With G₀W₀@r²SCAN + r²SCAN relaxation energies, we obtain for a C substitutional on Al in ordered Sc0.125Al0.875N in Cm (atomically ordered alloy, substitution at the 2a Wyckoff site, 4 neighbouring N atoms, average site–N distance 1.91 Å) (remark: the host's gap may be too narrow; not converged with the cell's size; not checked against measurements) an ε(+/-) − Ev of 3.66 eV and an ε(-/2-) − Ev of 5.44 eV. With rev-vdW-DF2, we obtain for HMe-amd adsorbed on Ni(111) (HMe-amd: N,N'-dimethylacetamidine) a ΔZPVE on adsorption of 0.04 eV, a sum of net atomic Bader charges over the adsorbate of -0.33 e, a change in work function due to adsorption of one adsorbate per 0.85 nm² of -1.56 eV and an upper end of the adsorbate's harmonic vibrational spectrum of 3285 1/cm. Calculations on a 5-layer stack of WSe2 in AbA CaC BcB CbC BcB stacking (sites labeled bottom to top, uppercase for anions and lowercase for cations) with rev-vdW-DF2 (remark: not checked against measurements) yield an interlayer spacing between layers 1 and 2 from the bottom (nearest atomic planes) of 3.186 Å, an interlayer spacing between layers 2 and 3 from the bottom (nearest atomic planes) of 3.187 Å, an interlayer spacing between layers 3 and 4 from the bottom (nearest atomic planes) of 3.179 Å and an interlayer spacing between layers 4 and 5 from the bottom (nearest atomic planes) of 3.178 Å. Calculations on the ligand transfer O* + NbF5 → O-NbF4* + F*, which hands F to a top Al atom (originally bonded to 3 O) on unmodified α-Al2O3(0001) surface (A = 1.37 nm² per surface cell) with ωB97M-V//r²SCAN+rVV10 (remark: not checked against measurements; a higher saddle may lie on the way) yield an energy barrier from the adsorbed state of 0.11 eV, a relative energy of the transition state, with the separated reactants as zero of -4.29 eV, an activation barrier in the reverse direction of 0.15 eV and a maximum energy climb along the reaction path, from any state to a later one of 0.11 eV. Calculations on InCl3 adsorbed on the α-cristobalite SiO2 (101) surface with 2.4 OSiMe3 nm⁻² and 2.4 OH nm⁻² (undissociated, 0.61 molecules/nm²) with r²SCAN+rVV10 (remark: distant slab atoms move, so it may depend on the cell's size; one of several forms of this termination) yield an adsorbate charge state from Bader charge analysis (net charge, electron gain negative) of -0.04 e and an adsorption-induced change in vacuum level, ΔE_vac of 0.46 eV. With r²SCAN+rVV10, we obtain for a gain peak (mostly the symmetric N-H stretch of weakly hydrogen-bonded NH2 bonded to Si; the higher in wavenumber of 2 such) in the infrared difference spectrum (after less before, reacting groups only, field normal to the surface, 20 cm-1 line width) of the step N-H* + Hf(MeCp)2Me(OMe) → N-Hf(MeCp)2(OMe)* + CH4 on β-Si3N4(0001) with 6.0 NH2 and 6.0 NH per nm² (1.5 nm² cell) (remark: not checked against measurements; the product may have lower forms) an IR intensity gain per cell, expressed as a single line of equal peak height of 7.2 km/mol. With scalar-relativistic Hartree-Fock, we obtain for an isolated neutral Tc–Pt atom pair (lowest state found, impact parameter b = 0, vs. Ecm) (remark: not checked against measurements; lacks spin-orbit coupling, which matters here) a distance of closest approach r0 at E = 1 eV of 2.080 Å, a distance of closest approach r0 at E = 3 eV of 1.946 Å, a distance of closest approach r0 at E = 10 eV of 1.712 Å, a distance of closest approach r0 at E = 30 eV of 1.454 Å and a distance of closest approach r0 at E = 100 eV of 1.191 Å. Calculations on the aqueous conversion of HSO3⁻ (singlet, protonated at O) to HSO3⁻ (singlet, protonated at S) (ligand, in any protonation state: sulfite) with ωB97M-V/SMD//B3LYP-D4 with 12 explicit outer waters and a learned potential's vibrations (remark: not checked against measurements; unsure by about 10 kJ/mol) yield a change in standard Gibbs free energy at 25 °C of 15.0 kJ mol⁻¹. Calculations on Cd on Al's site in wurtzite AlN in P63mc (net spin 1 μB at charge 0 and 0 μB at charge -1) with HISS (remark: from an extrapolated curve; such barriers missed their lab check, and real ones can be far lower) yield a height of the crossing point above the initial-state minimum in the configuration coordinate diagram, hole capture at q = -1 of 0.20 eV. With DFT-PBEsol, we obtain for Ge in Fd-3m (under a constant hydrostatic pressure of 4 GPa, in tension along [100], other stresses relaxed, stress and strain counted from the hydrostatic state) a true axial stress σt under 1% tensile strain of 0.99 GPa, a true axial stress σt under 2.5% tensile strain of 2.54 GPa, a true axial stress σt under 5% tensile strain of 5.12 GPa, a true axial stress σt under 7.5% tensile strain of 7.62 GPa, a true axial stress σt under 10% tensile strain of 10.1 GPa and a true axial stress σt under 12.5% tensile strain of 12.3 GPa. Calculations on the gas-phase ion-pair formation e⁻ + InMe2(nPr) → InMe2⁻ + nPr⁺ (rearranged) + e⁻ with B2GP-PLYP-D3(BJ)//ωB97X-D3(BJ) (remark: not checked against measurements) yield a thermochemical reaction threshold ΔE(0 K) of 8.44 eV. Calculations on the reaction N2H4* → 2 NH2* on N-terminated ε-TaN(10-11) with r²SCAN+rVV10//rev-vdW-DF2 (remark: the same calculation in rev-vdW-DF2 missed its lab check) yield an ETS − EIS, with the adsorbed reactant as initial state of 0.33 eV and an apparent activation energy relative to the gas-phase reactant of -1.90 eV. Calculations on the nearest metal to an H on metal at an O vacancy holding one H (charge -1; with two electrons trapped on metals) in amorphous InGaZnO4 (a-InGaZnO4) with HSE06 ΔSCF on r²SCAN geometries (remark: not checked against measurements; a learned potential made the glass; without the cell's charged background, about 0.2 eV higher per unit of positive charge; most sites may ionize in a larger cell; some sites include a lasting rearrangement of the glass; most sites are probably less stable than at charge +1) yield a minimum In 3d core-level shift (CLS) across 13 In sites, referenced to the mean In binding energy in the defect-free film of -0.54 eV, a maximum ΔEB(In 3d) over 13 In-occupied sites, referenced to the mean for In in the defect-free film of 0.34 eV, a chemical shift of the In 3d binding energy with respect to its average in the defect-free film, averaged over the 5 In atoms bound to 4 O and 1 H of -0.15 eV and a chemical shift of the In 3d binding energy with respect to its average in the defect-free film, averaged over the 6 In atoms bound to 5 O and 1 H of -0.32 eV. With scalar-relativistic CCSD(T), we obtain for an isolated pair of neutral H and N atoms (lowest electronic state found, relative to the separate atoms) (remark: not checked against measurements) a pair potential V(r) at r = 0.6 Å of 7.672 eV, a pair potential V(r) at r = 0.7 Å of 1.465 eV, a pair potential V(r) at r = 0.8 Å of -1.600 eV and a pair potential V(r) at r = 0.9 Å of -2.978 eV. With r²SCAN-D4//ωB97X-D3(BJ), we obtain for the reaction MoOCl3(g) + SiH4(g) → MoO(SiH3)Cl2(g) + HCl(g) (remark: not checked against measurements) an enthalpy change from reactants to products at 298 K of 70.6 kJ mol⁻¹. Calculations on scission of surface-bound CHCCH into surface-bound CHC and CH on Rh(211) with optB88-vdW//rev-vdW-DF2 (remark: the same calculation in rev-vdW-DF2 missed its lab check; DFT didn't follow the whole path) yield an ETS − EIS, with the adsorbed reactant as initial state of 0.75 eV.